Simulation summary

Task: estimate the PBEsol at r2SCAN's lattice result for a phosphorus substitutional on sulfur in zinc-blende ZnS (space group F-43m) (charge state +3, C1 symmetry) (remark: the defect has a further local mode, which wasn't calculated; the cell may be too small).
Answer: mean distance from P to 2 S neighbours (for the defect's P, 64-site cell, one k-point) 2.187 Å